DFT results

[DFT-HSE06] ZrRhGa in P-62m, No. 189, r2SCAN structure: specific Sharvin conductance, (0001) plane = 0.565 ×10¹⁵ S/m², specific Sharvin conductance, (10-10) plane = 0.301 ×10¹⁵ S/m², specific Sharvin conductance, (11-20) plane = 0.303 ×10¹⁵ S/m², specific Sharvin conductance, (10-11) plane = 0.528 ×10¹⁵ S/m²
[DFT-r2SCAN] LiCa2Si3 in Pnnm, No. 58, r2SCAN structure, axes c < a < b: specific Sharvin conductance, (111) plane = 0.263 ×10¹⁵ S/m²
[DFT-PBEsol] Li2IrIn in F-43m, No. 216, r2SCAN structure: specific Sharvin conductance, (001) plane = 0.665 ×10¹⁵ S/m², specific Sharvin conductance, (110) plane = 0.643 ×10¹⁵ S/m², specific Sharvin conductance, (111) plane = 0.637 ×10¹⁵ S/m²
[DFT-PBEsol] CrB-type ScSi (remark: not checked against measurements): specific Sharvin conductance, (111) plane = 0.625 ×10¹⁵ S/m², orientation-averaged ballistic conductance per unit area = 0.518 ×10¹⁵ S/m²
[r2SCAN + SOC] CsCl-type RhGa, r2SCAN structure: specific Sharvin conductance, (001) plane = 0.568 ×10¹⁵ S/m², specific Sharvin conductance, (110) plane = 0.496 ×10¹⁵ S/m², specific Sharvin conductance, (111) plane = 0.512 ×10¹⁵ S/m²
[DFT-r2SCAN] Au in Fm-3m, No. 225 (remark: not checked against measurements): specific Sharvin conductance, (001) plane = 0.867 ×10¹⁵ S/m², specific Sharvin conductance, (110) plane = 0.903 ×10¹⁵ S/m², specific Sharvin conductance, (111) plane = 0.844 ×10¹⁵ S/m², orientation-averaged ballistic conductance per unit area = 0.880 ×10¹⁵ S/m²
[r2SCAN + SOC] NbGa3 in I4/mmm, No. 139, r2SCAN structure: specific Sharvin conductance, (001) plane = 0.126 ×10¹⁵ S/m², specific Sharvin conductance, (100) plane = 0.121 ×10¹⁵ S/m², specific Sharvin conductance, (110) plane = 0.119 ×10¹⁵ S/m², specific Sharvin conductance, (101) plane = 0.127 ×10¹⁵ S/m², specific Sharvin conductance, (111) plane = 0.123 ×10¹⁵ S/m²
[DFT-r2SCAN] LiMg2Tl in Fm-3m, No. 225, r2SCAN structure (remark: the lattice has imaginary phonons at 295 K in one or more functionals): specific Sharvin conductance, (001) plane = 0.310 ×10¹⁵ S/m², specific Sharvin conductance, (110) plane = 0.311 ×10¹⁵ S/m², specific Sharvin conductance, (111) plane = 0.310 ×10¹⁵ S/m²